r2SCAN predicts that Sr2CaZn9 (space group No. 166) has a G of 22.6 GPa, a Young's modulus of elasticity of 59.4 GPa, a Poisson ratio (ν) of 0.32, a crystallographic density Dx of 5.66 g/cc, an incompressibility K of 53.5 GPa and a universal anisotropy of 0.28.

HSE06 gives NiSiF6·6H2O (space group R-3) a size of the largest magnetic moment inside any nickel atomic sphere of 1.75 Bohr magnetons.

r²SCAN+rVV10 predicts that FeNbTe2 (space group No. 14) has a second-order elastic constant C11 of 43.1 GPa, a second-order elastic constant C12 of 8.3 GPa, a second-order elastic constant C13 of 14.4 GPa, a second-order elastic constant C22 of 103 GPa, a second-order elastic constant C23 of 20.7 GPa and a second-order elastic constant C33 of 133 GPa.

r2SCAN predicts that Y2NbPt3Si4 (space group No. 115) has a plasma frequency of 3.15 eV, an RMS Fermi velocity of 4.67 ×10⁵ m/s, a λ × ρ0 of 26.8 ×10⁻¹⁶ Ω m², a minimum plasma frequency of 1.18 eV, a largest principal plasma frequency of 3.77 eV and a figure of merit ρλ along the optimal transport axis of 18.8 ×10⁻¹⁶ Ω m².

HSE06 predicts that RaCoO2Br (space group No. 63) has a size of the largest magnetic moment inside any cobalt atomic sphere of 1.73 Bohr magnetons.

HSE06 gives Cs2NaEuBr6 (space group No. 225) a calculated energy gap of 1.60 eV.

r2SCAN gives Zr3NbCu2 (space group No. 123) an average volume of zirconium atoms by Bader partitioning of 16.4 Å^3, an average volume of niobium atoms by Bader partitioning of 22.4 Å^3 and an average volume of copper atoms by Bader partitioning of 19.4 Å^3.

HSE06 predicts that PbCuHgO4 (space group No. 74) has a calculated smallest direct gap of 0.87 eV.

r2SCAN gives La2SbO5F (space group No. 14) a calculated energy gap of 4.56 eV.

r²SCAN+rVV10 predicts that La8Ge3PTe4 (space group R-3m) has a centre of gravity of the occupied Ge 4p states with respect to the Fermi energy of -1.17 eV, a P 3p PDOS per atom integrated over occupied states of 3.9, a centre of gravity of the occupied P 3p states with respect to the Fermi energy of -2.36 eV, a Te 5s PDOS per atom integrated over occupied states of 1.6, a centre of gravity of the occupied Te 5s states with respect to the Fermi energy of -11.60 eV and a Te 5p PDOS per atom integrated over occupied states of 4.5.

HSE06 predicts that SrGa12O19 (space group P63/mmc) has a calculated energy gap of 3.99 eV.

r²SCAN+rVV10 shifted to the HSE06 gap predicts that C14H18MgO (space group C2/c) has a threshold energy for direct absorption of 1 per micrometer of 5.11 eV, a calculated offset of the absorption onset above the band gap of 0.09 eV, a threshold energy for direct absorption of 10 per micrometer of 5.96 eV, an absorption coefficient at 589 nm from direct transitions of 0.00 per μm and a theoretical maximum power conversion efficiency of a 0.5 μm thick solar cell from direct absorption of 0.0 %.

r2SCAN gives YPt2Si (space group Pnma) an electronic density of states N(EF) with SO coupling of 0.37 per eV per atom and an atomization energy per atom with SOC of 5.98 eV/atom.

r²SCAN+rVV10 shifted to the HSE06 gap gives Pa2SeBr8 (space group No. 12) a refractive index n for 589 nm light polarised normal to (001) of 2.18, a refractive index n along [010] at λ = 589 nm of 2.95 and an index of refraction along a at a wavelength of 589 nm of 3.54.

r2SCAN gives LaYNi2 (space group No. 26) an interband part of Im ε(ω) at a photon energy of 0.5 eV of 83, an interband part of Im ε(ω) at a photon energy of 0.75 eV of 48, an interband part of Im ε(ω) at a photon energy of 1 eV of 35, an interband part of Im ε(ω) at a photon energy of 1.25 eV of 31, an interband part of Im ε(ω) at a photon energy of 1.5 eV of 26 and an interband part of Im ε(ω) at a photon energy of 2 eV of 21.

r2SCAN gives Y2Ir4ZnSi3 (space group No. 115) an interband part of Im ε(ω) at a photon energy of 3 eV of 11 and an interband part of Im ε(ω) at a photon energy of 5 eV of 7.3.